First-principles data

| formula | symmetry | theory | result |
|---|---|---|---|
| BeGaBO4 | I-4 | HSE06 | magnetic moment 0.0 μB/atom |
| NbNOF6(112) surface | P-1, triclinic | r²SCAN | surface energy 0.1 J/m2 |